DFT results

PBEsol+SOC run on tetragonal IrPtRu₂Ni₄Si₄ (I4mm, tetragonal) (remark: doubtful: it includes the strain energy of another functional's geometry) finished: energy of mixing from PtRuNi2Si2 and IrRuNi2Si2 in the P4mm structure = -1.148 meV/atom